First-principles data

compound  system  method  remark  segregation energy at the most stable site, relative to a substitutional site in bulk Mo (negative = favorable segregation) [eV]
Mg at the Σ17 (530)[001] symmetric tilt grain boundary in bcc Mo  one solute atom per 0.87 nm²  r²SCAN  this method missed its lab check  -0.36